| compound | symmetry | case | functional | remark | result |
|---|---|---|---|---|---|
| β-Si3N4 | P63/m | interstitial Pt, charge 0, atom: Si with 4 N at 1.74 to 1.77 Å, 2.7 Å from the defect | r2SCAN | - | Bader charge of Si (ground state) 3.05 e; change in the Bader charge of Si (from the perfect crystal) -0.03 e |
| α-quartz silica | - | S–As complex (S_{O}–As_{Si}), charge -1, atom: Si with 3 O at 1.61 to 1.63 Å and 1 S at 2.08 Å, 2.1 Å from the defect | r2SCAN | - | Bader charge of Si (ground state) 3.10 e; change in the Bader charge of Si (from the perfect crystal) -0.13 e |
| clean C54-TiSi2(001) | - | surface Si atom (bonded to 4 Ti and 3 Si, and to Zn of the adsorbate; level with the adsorbate-free surface's top heavy atom; one of 2 alike) beside intact adsorbed ZnEt2, surface coverage 0.64 nm⁻² | r²SCAN on r²SCAN+rVV10 geometries | the thin slab distorts; the surface is metastable, as it has a lower form | Bader charge of Si (ground state) -0.56 e; Bader charge of Si (with the core hole, counting its charge) -1.09 e |
| clean CoSi2(111) surface with Si–Co–Si trilayer termination | - | surface Si atom (bonded to 3 Co and Si, and to O of the adsorbate; level with the adsorbate-free surface's top heavy atom) beside intact adsorbed CO2, surface coverage 0.91 nm⁻² | r²SCAN on r²SCAN+rVV10 geometries | - | Bader charge of Si (ground state) 1.12 e; Bader charge of Si (with the core hole, counting its charge) 0.30 e |
| Si(100)-(2×1) with the dangling bond of every dimer atom saturated by one H | - | surface Si atom (bonded to H and 2 Si, and to C of the adsorbate; 0.1 Å above the adsorbate-free surface's top heavy atom) beside reacted CF3COOH (inserted into a surface Si-Si bond), surface coverage 0.85 nm⁻² | r²SCAN on r²SCAN+rVV10 geometries | other products may be lower | Bader charge of Si (ground state) 1.13 e; Bader charge of Si (with the core hole, counting its charge) -0.03 e |
| Cu (copper) | Fm-3m, no. 225 | substitutional Si dopant | r2SCAN | - | Bader charge of Si 0.12 e; magnetic moment of Si 0.0 μB; relaxation volume 0.7 Å³; shortest Si-Cu distance 2.52 Å |
| (OH + H)/Si0.5Ge0.5(100) (Si–OH and Ge–H on each dimer, alternate sides of the row) | - | surface Si atom (bonded to O and 2 Ge, and to O of the adsorbate; 1.2 Å below the adsorbate-free surface's top heavy atom) beside reacted O3 (split into 3 × O (on Si)), surface coverage 0.82 nm⁻² | r²SCAN on r²SCAN+rVV10 geometries | one random arrangement of the alloy; other products may be lower | Bader charge of Si (ground state) 1.88 e; Bader charge of Si (with the core hole, counting its charge) 1.40 e |
| an extra Si atom in amorphous Ta50C25N25 | - | relaxed from the largest voids, mean over sites | r2SCAN | a learned potential made the glass | Bader charge of Si (at the easiest hop's saddle) 0.40 e; Bader volume of Si (at the easiest hop's saddle) 13.7 Å³; magnetic moment of Si (at the easiest hop's saddle) 0.0 μB; distance from Si to its nearest atom (at the easiest hop's saddle) 1.84 Å |